[rev-vdW-DF2] OH-terminated amorphous InGaZnO4 (6.9 OH nm⁻²), band of the Al-Cl stretch of Cl bonded to Al (one mode per cell) at the reacting site before the step O-H* + O-AlCl2* → (O)2AlCl* + HCl (earlier: AlCl3 monomer binds at O-H and loses Cl as HCl), 1.2 nm² cell (remark: one small patch, and a learned potential made the glass; other bonds also changed, which the equation doesn't show): mean length of the stretching bonds = 2.110 Å
[ωB97M-V/SMD//B3LYP-D4] cleavage of the Al–As bond by HCl in water for the AlCl2(H2O)-AsH2 cluster model of AlAs, 3 further explicit waters, etchant at 1 mol/L, its parts already together, a path on which the metal first binds the new group (remark: this method missed its lab check; the metal has fewer neighbors than in many solids, so may react far more easily than its film; the metal may hold too few waters; ωB97M-V's barriers on metals are below measured ones): Gibbs energy barrier at 25 °C (largest rise from the reactants or any minimum reached first) = 47.5 kJ/mol, log10 of the Eyring rate per bond in s⁻¹ (25 °C, 1 mol/L of preassociated etchant) = 4.5
[DD-r2SCAN] bixbyite In2O3 (space group Ia-3), Te_O defect, net spin 1 μB at charge +3 and 0 μB at charge +2, in a metastable form at charge +2 (remark: it has rearranged away from the named sites; one charge is never the lowest (negative U); from an extrapolated curve; such barriers missed their lab check, and real ones can be far lower): classical capture barrier from the configuration-coordinate curves (electron capture at charge +3) = 0.05 eV
[r2SCAN on HSE06 geometries] monoclinic HfO2, S_O–Ti_Hf complex, charge -1, spin 1/2, on the O site with 3 Hf at a mean 2.08 Å, about C1 symmetry, nucleus: O with 3 Hf at 2.04 to 2.12 Å, 2.97 Å from the atom with the most spin (remark: in a test radical the isotropic part was over 25% off the all-electron value): isotropic ¹⁷O hyperfine coupling a = -8.96 MHz, axial ¹⁷O hyperfine coupling b (A∥ = a + 2b) = -1.72 MHz
[ωB97X-D3(BJ)] vapor-phase protolysis WOCl4 + HN(CH3)2 -> WO(N(CH3)2)Cl3 + HCl: W-Cl distance (reacting bond in the first reactant) = 2.28 Å, W-Cl Mayer bond order (reacting bond in the first reactant) = 1.10, Hirshfeld charge on the W in the first reactant = 0.69 e, H-N distance (reacting bond in the second reactant) = 1.01 Å, H-N Mayer bond order (reacting bond in the second reactant) = 0.98
[GGA-PBEsol] diffusion of the interstitial H along the coincidence interface of Al3Sc(111) with N-terminated wurtzite AlN(000-1), matched at 4:13 surface cells, rotated by 13.9°, AlN strained by 3.2% and 3.2% (remark: the same calculation in r2SCAN missed its lab check; an idealized interface): migration barrier (along [10-1]) = 0.67 eV, migration barrier (along [-12-1]) = 0.67 eV, migration barrier in the easiest direction minus the bulk's = 0.47 eV, migration barrier in the easiest direction minus the bulk's, plus the segregation energy = -0.44 eV
[HSE06 hybrid DFT] wurtzite AlN, B_Al defect: zero phonon line (electron capture at charge +1) = 5.06 eV, relaxation energy (electron capture at charge +1) = 1.43 eV, mean phonon energy (electron capture at charge +1) = 60 meV, lower bound on the Huang Rhys factor (electron capture at charge +1) = 24.1, classical barrier to nonradiative capture (electron capture at charge +1) = 2.29 eV, emission peak if radiative (electron capture at charge +1) = 3.62 eV
[r2SCAN+rVV10] adsorbate-free Mo(110), band of the in-plane vibration of H bonded to three Mo (the lower in wavenumber of 2 such; one mode per cell) at the reacting site after the step H2O → OH* + H* (H2O dissociates at a bond to H), 1.1 nm² cell (remark: not checked against measurements; the product may have lower forms): infrared intensity (per cell, field normal to the surface) = 0.1 km/mol
[r2SCAN meta-GGA] InAlP2, P-4m2 phase, with 6.25% of P replaced by Se (1.4 × 10^21 cm^-3), ordered alloy, periodic array of neutral dopants, at the undoped r2SCAN lattice (remark: not checked against measurements): change from spin-orbit coupling in the Fermi level's depth in the band (undoped host with as many electrons in rigid bands) = 0.023 eV
[r2SCAN meta-GGA] Ta2C (space group P-3m1), V_C–B complex, B next to 6 Ta, including the vacancy's formation, B taken from α-rhombohedral B, removed C referred to the pure element (remark: not checked against measurements): solution energy (without zero-point energy) = 0.60 eV
[RPBE//rev-vdW-DF2] IrCp adsorbed on Ir(111) precovered with 3.9 N per nm², 1.03 nm² cell (remark: the same calculation in rev-vdW-DF2 missed its lab check on clean surfaces): formation energy (against Ir(s), CH4(g) and H2(g)) = 6.29 eV, change in adsorption energy from the clean surface (positive if weaker) = 0.23 eV
[r2SCAN meta-GGA] 4H-SiC, O_C–Va_C complex, on the hexagonal site of C and the quasi-cubic site of C, net spin 0 μB at charge +2 and 1 μB at charge +1: mass-weighted displacement ΔQ between the charge states (+2/+1) = 1.56 amu^½ Å, largest displacement of an atom between the charge states (+2/+1) = 0.20 Å